{"formula": "V3NiRu2", "sg": "Cmmm", "case": "99Ru Mössbauer spectrum", "xc": "r²SCAN", "average isomer shift relative to Ru metal [mm/s]": 0.10}
{"formula": "tetragonal HfNTaZr2", "sg": "P4/mmm, #123", "xc": "r²SCAN", "reflectivity (450 nm) [%]": 49, "reflectivity (550 nm) [%]": 55, "reflectivity (633 nm) [%]": 56, "reflectivity (650 nm) [%]": 56}
{"formula": "BaSrSn", "sg": "Pnma", "xc": "r²SCAN", "modulus of rigidity (G) [GPa]": 16.0, "modulus of elasticity [GPa]": 39.9, "lateral contraction ratio ν": 0.24, "ρ [g/cm^3]": 4.58, "bulk modulus [GPa]": 25.8, "A^U": 0.19}
{"formula": "orthorhombic Bi2Ca3Rh", "sg": "Pnma, #62", "xc": "HSE06", "calculated VBM–CBM gap [eV]": 0.00}
{"formula": "cubic BrLi6O5P", "sg": "F-43m, #216", "xc": "r²SCAN", "phosphorus 3p occupation number per atom": 1.1, "centre of gravity of the occupied P 3p states with respect to the top of the valence band [eV]": -5.34, "oxygen 2p occupation number per atom": 5.2, "centre of gravity of the occupied O 2p states with respect to the top of the valence band [eV]": -2.42, "bromine 4p occupation number per atom": 5.7, "centre of gravity of the occupied Br 4p states with respect to the top of the valence band [eV]": -1.31}
{"formula": "tetragonal Pd12Sc3Sn", "sg": "P4/mmm, #123", "xc": "r²SCAN", "incompressibility [GPa]": 161}
{"formula": "orthorhombic Ca2Ge3Li", "sg": "Pnnm, #58", "xc": "r²SCAN", "resistivity × MFP, worst axis [×10⁻¹⁶ Ω m²]": 639}
{"formula": "Y3ScS6", "sg": "P21/m", "xc": "r²SCAN", "yttrium 4d occupation number per atom": 1.7, "scandium 3d occupation number per atom": 1.6, "sulfur 3p occupation number per atom": 4.8, "centre of gravity of the occupied S 3p states with respect to the top of the valence band [eV]": -2.30}